HSE06 gives KNa<sub>2</sub>YCl<sub>6</sub> (R3) (under biaxial strain of +3% in the (0001) plane) a calculated direct band gap of 6.619 eV, a strain energy of 4.430 meV atom⁻¹ and an average in-plane stress (tensile positive) of 0.900 GPa.
DD-RSH-CAM gives LiHfRhPb (F-43m) a calculated direct band gap of 2.071 eV.
HSE06 gives Zn<sub>2</sub>OCl<sub>2</sub> (Fddd) (uniaxially strained by +0.5% along [001]) a calculated direct band gap of 3.967 eV, a hole eff. mass (directional harmonic avg.) of 1.329 m0, a strain energy of 0.039 meV atom⁻¹ and a uniaxial stress σ (positive in tension) of 0.404 GPa.
WC predicts that Cu<sub>2</sub>ZnSnS<sub>4</sub> (P-42c) has a calculated direct band gap of 0.307 eV.
HSE06 predicts that AgCd<sub>2</sub>SbSe<sub>4</sub> (Cm) has a calculated direct band gap of 1.721 eV.
GW (G0W0@r²SCAN) predicts that Ag<sub>2</sub>TaNbO<sub>6</sub> (R3) has a calculated direct band gap of 3.498 eV.
HSE06 gives SrCaO<sub>2</sub> (R-3m) ((0001) in-plane biaxial strain of +2%, no out-of-plane cell relaxation) a calculated direct band gap of 5.204 eV, a hole eff. mass (directional harmonic avg.) of 0.928 m0, a strain energy of 9.012 meV atom⁻¹ and an average in-plane stress (tensile positive) of 4.554 GPa.
DD-r²SCANH predicts that RbYIn<sub>2</sub>Br<sub>6</sub> (R3) (with the lattice vectors of RbYIn<sub>2</sub>Cl<sub>6</sub>) has a calculated direct band gap of 4.622 eV.
PBEsol0 gives K<sub>6</sub>Fe<sub>2</sub>O<sub>5</sub> (Cm) (uniaxially strained by +1.6% along [001]) a calculated direct band gap of 3.502 eV.
WC predicts that BaTl<sub>2</sub>Se<sub>2</sub>O<sub>8</sub> (R-3m) has a calculated direct band gap of 3.895 eV.
GW (G0W0@r²SCAN) gives AsCl5 (C2/m) a calculated direct band gap of 3.110 eV.
HSE06 predicts that Cd<sub>5</sub>Hg<sub>3</sub>S<sub>8</sub> (P3m1) (under biaxial strain of -1.6% in the (11-20) plane) has a calculated direct band gap of 1.231 eV.